Computed values

crystal & case & theory & remark & result \\
\hline
Si₃H₈(ads) → SiH₃SiH₂SiH₂(ads) + H(ads) on TiSi₂(111) (C54 phase, Si termination, F precoverage 15.4 nm⁻²) & periodic surface cell of 1.36 square nanometres & RPBE//rev-vdW-DF2 & the surface itself rearranges; the layer rearranges into a lower form than its reference; an adsorbed state may be short-lived; it may split as it lands; the layer has a lower arrangement that the search missed; counts from the reactant's rearranged layer; may include a further rebuilding of the surface; the reactant is unbound in this method, so this means little & intrinsic activation energy of the surface step, from the adsorbed reactant 2.26 eV \\
the reaction HfNCl3* → HfCl3* + N* on Hf/N-terminated HfN(100) & - & r2SCAN+rVV10//rev-vdW-DF2 & the same calculation in rev-vdW-DF2 missed its lab check; the saddle has no imaginary mode on a rigid slab; the barrier may be too low, as DFT didn't follow the whole path & intrinsic activation energy of the surface step, from the adsorbed reactant 4.01 eV \\
reaction Al(CH3CH(CH2)CH3)2(Me-amd)* → Al(CH3CH(CH2)CH3)2* + Me-amd* on Al-terminated NiAl(100) & Me-amd: N,N'-dimethylacetamidinate & RPBE//rev-vdW-DF2 & - & intrinsic activation energy of the surface step, from the adsorbed reactant 0.24 eV; TS energy vs. gas-phase reactant -0.45 eV \\
the reaction Co(iPr-amd)2* → Co(CH3CH(CH2)NC(CH3)NCH(CH3)CH3)(iPr-amd)* + H* on Co/Si-terminated CoSi(100) precovered with 2.6 CH3 per nm² & 1.56 nm² cell, iPr-amd: N,N'-diisopropylacetamidinate & RPBE//rev-vdW-DF2 & a bond is so stretched that an adsorbate may be little more than its pieces; may be bound too weakly, as this method favours another spin; the reactant is unbound in this method, so this means little & intrinsic activation energy of the surface step, from the adsorbed reactant 1.16 eV \\
the reaction SiH2I2* → SiHI2* + H* on Si-terminated NbSi2(10-12) precovered with 3.9 N(CH3)2 per nm² & 1.53 nm² cell & rev-vdW-DF2 & this method missed its lab check on clean surfaces' barriers; an adsorbed state may be short-lived; it may split as it lands; the surface itself rearranges; the layer rearranges into a higher form than its reference, and a lower one may exist; only an estimate, as no saddle converged & intrinsic activation energy of the surface step, from the adsorbed reactant 0.55 eV \\
conversion of surface-bound CO to surface C and surface O on rhodium (211) already carrying 9.4 CO per square nanometre & periodic surface cell of 1.07 square nanometres & RPBE//rev-vdW-DF2 & the barrier may be too high, as the path starts above the reactants' lowest state & intrinsic activation energy of the surface step, from the adsorbed reactant 2.81 eV; reverse activation barrier from the separately adsorbed products 1.54 eV; TS energy vs. gas-phase reactant 2.06 eV; ΔETS relative to the clean surface (gas-phase reference for both) 1.74 eV \\
CO dissociation (CO* → C* + O*) on Ru(0001) with atomic fluorine preadsorbed at 11.8 nm⁻² & periodic surface cell of 1.02 square nanometres & r2SCAN+rVV10//rev-vdW-DF2 & the same calculation in rev-vdW-DF2 missed its lab check on clean surfaces' barriers; the barrier may be far too high, as the path may not begin at the reactant's lowest pose & intrinsic activation energy of the surface step, from the adsorbed reactant 3.80 eV; reverse activation barrier from the separately adsorbed products 2.18 eV; TS energy vs. gas-phase reactant 2.30 eV; ΔETS relative to the clean surface (gas-phase reference for both) 2.45 eV \\
CHNC(CH₃)NCH* → CHNC(CH₃)NC* + H* on Al/Ru-terminated RuAl(110) & - & r2SCAN+rVV10//rev-vdW-DF2 & the same calculation in rev-vdW-DF2 missed its lab check; the slab's lower magnetic state isn't used & intrinsic activation energy of the surface step, from the adsorbed reactant 0.34 eV \\
reaction Al(C2H5)3* → Al(C2H5)2* + C2H5* on Al-terminated γ-TiAl(110) precovered with 6.6 I per nm² & periodic surface cell of 1.37 square nanometres & RPBE//rev-vdW-DF2 & the surface itself rearranges; may include a further rebuilding of the surface; only an estimate, as no saddle converged; the reactant is unbound in this method, so this means little & intrinsic activation energy of the surface step, from the adsorbed reactant 2.19 eV \\
the reaction Ir(EtCp)(chd)* → Ir(EtCp)* + chd* on Ir(111) precovered with 7.4 O per nm² & 1.61 nm² cell, chd: 1,3-cyclohexadiene & optB88-vdW//rev-vdW-DF2 & the same calculation in rev-vdW-DF2 missed its lab check on clean surfaces' barriers; includes a transfer of charge that depends on the cell, and is probably overstated; an adsorbed state may be short-lived; DFT didn't follow the whole path & intrinsic activation energy of the surface step, from the adsorbed reactant 1.15 eV \\
the reaction Zr(CH3)I3* → ZrI3* + CH3* on Al-terminated D023-ZrAl3(110) & - & rev-vdW-DF2 & this method missed its lab check & intrinsic activation energy of the surface step, from the adsorbed reactant 0.61 eV \\
step SiBr₂N(CH₃)₂* → N(CH₃)₂* + SiBr₂* on the tetragonal polymorph of MoSi₂, (110) facet, Mo/Si-terminated & - & RPBE//rev-vdW-DF2 & - & intrinsic activation energy of the surface step, from the adsorbed reactant 1.30 eV \\
reaction Ni(CH2CHCH2)(Cp)* → Ni(Cp)* + CH2CHCH2* on Ni/Si-terminated NiSi(111) precovered with 2.6 H per nm² & periodic surface cell of 1.16 square nanometres & rev-vdW-DF2 & this method missed its lab check on clean surfaces' barriers; the layer rearranges into a higher form than its reference, and a lower one may exist; the barrier may be too high, as the path starts above the reactants' lowest state & intrinsic activation energy of the surface step, from the adsorbed reactant 0.88 eV \\
the reaction TaBr5* → TaBr4* + Br* on Si-terminated TaSi2(10-12) precovered with 13.8 H per nm² & 1.53 nm² cell & optB88-vdW//rev-vdW-DF2 & the same calculation in rev-vdW-DF2 missed its lab check on clean surfaces' barriers; it may split as it lands & intrinsic activation energy of the surface step, from the adsorbed reactant 0.71 eV \\
the reaction SiBr3CH3* → SiBr2CH3* + Br* on Si-terminated HfSi(210) (axes b < c < a) & - & RPBE//rev-vdW-DF2 & the saddle is mainly another motion than the bond's breaking & intrinsic activation energy of the surface step, from the adsorbed reactant 0.20 eV; TS energy vs. gas-phase reactant 0.27 eV \\
the reaction CHCCHCHCHO* → CHCCHCHCO* + H* on Pt(111) & - & RPBE//rev-vdW-DF2 & - & intrinsic activation energy of the surface step, from the adsorbed reactant 0.34 eV; TS energy vs. gas-phase reactant -1.09 eV \\